Calculated properties

monoclinic In₆I₅Cl (space group C2/m, monoclinic) by r²SCAN+rVV10 -> In 5s orbital occupancy per atom 1.9, indium 5s band centre (filled states only, valence band top at zero) -3.57 eV, In 5p orbital occupancy per atom 1.0, I 5p orbital occupancy per atom 5.2, iodine 5p band centre (filled states only, valence band top at zero) -2.87 eV, Cl 3p orbital occupancy per atom 5.4